DFT results

GFN1-xTB (tight binding) predicts that SiGe in Pmma, #51 has a ΔE vs. P4322 order of 0.615 meV per atom.